DFT results

C₄H₆N₄O₃Se₂ in P1̄, -0.8% biaxial strain in the (100) plane | r2SCAN+D3(BJ) | unit cell dimension a: 5.451 angstrom | b: 8.789 angstrom | unit-cell edge length c: 9.381 angstrom | density ρ: 2.509 g/cm3 | mean nearest-neighbour distance: 1.259 angstrom | distance from oxygen to the closest atom in its first coordination shell: 1.234 angstrom
Mn₂PdFeN in P4/mmm | MS-PBEl (remark: doubtful) | volume: 12.2 A^3/atom
Cr₂W₃Ta₃ in Immm, on the lattice of Ta3W3Mo2 | r2SCAN | average DOS within approximately ±0.2 eV of the Fermi level: 0.603 states/eV per atom
CoRh₂Ge in I4/mmm | PET-OMat-S (machine-learned potential) | single-crystal elastic constant C44: 93.06 GPa | VRH Poisson's ratio: 0.352 | polycrystalline longitudinal sound velocity: 4.987 km/s | transverse elastic wave velocity in the polycrystal: 2.383 km/s | Debye temperature from elastic wave velocities: 336.1 K